Simulation summary

Crystal & Space group & System & Method & ¹²¹Sb nuclear quadrupole coupling constant [MHz] & Asymmetry parameter η & N↑ − N↓ in the atom's Voronoi cell [electrons] & Site-projected net spin of s character (PAW sphere) [electrons] & Np↑ − Np↓ in the atom's PAW sphere [electrons] & d-projected spin magnetization within the atom's PAW sphere [electrons] \\
\hline
diamond cubic Si & Fd-3m & C interstitial complexed with a substitutional Sb dopant (C_{i}–Sb_{Si}), charge 0, spin 1/2, about Cs symmetry, nucleus: Sb with 4 Si at 2.57 to 2.67 Å, part of the defect, 3.29 Å from the atom with the most spin & HSE & -96.6 & 0.58 & 0.038 & 0.011 & -0.012 & 0.013 \\